{"compound": "calcium ytterbium indium sulfide (CaYbInS4)", "space_group": "#62", "system": "at 600 K", "method": "r2SCAN+rVV10", "lattice thermal conductivity along the a axis within a single 100 nm grain [W/m-K]": 0.83, "intragrain lattice thermal conductivity along b for a grain size of 100 nm [W/m-K]": 1.5, "intragrain lattice thermal conductivity along c for a grain size of 100 nm [W/m-K]": 1.3}
{"compound": "cesium lithium vanadium sulfide (Cs2LiVS4)", "space_group": "#70", "system": "hole carriers", "method": "r2SCAN+SOC", "peak thermoelectric power factor per relaxation time at 300 K [×10¹⁰ W/(m K² s)]": 8.6, "peak thermoelectric power factor per relaxation time at 600 K [×10¹⁰ W/(m K² s)]": 15, "peak thermoelectric power factor per relaxation time at 900 K [×10¹⁰ W/(m K² s)]": 18}
{"compound": "Al2Sn(BO3)2F2", "space_group": "#141", "system": "at 300 K", "method": "r2SCAN", "frequency below which phonons contribute 50% of κL [cm^-1]": 61, "frequency below which phonons contribute 90% of κL [cm^-1]": 206}
{"compound": "yttrium magnesium oxide (Y3MgO)", "space_group": "#221", "system": "XPS Mg 2p3/2 signal", "method": "HSE06", "binding energy with respect to EF [eV]": 48.58}